Calculated properties

ωB97M-V/SMD//B3LYP-D4 with no outer waters gives aqueous-phase [Cr(C2H7O7P2)(H2O)5]2+ (octahedral, quartet, ligand bound by 1 phosphoryl O, protonated at alcohol O and phosphoryl O ×3; ligand, in any protonation state: 1-hydroxyethane-1,1-diphosphonate) a Wiberg bond order from Cr to the ligand's phosphoryl O of 0.48, a smallest Cr–O(water) Wiberg bond index (WBI) of 0.32 and a maximum Cr–OH₂ Wiberg bond index of 0.39.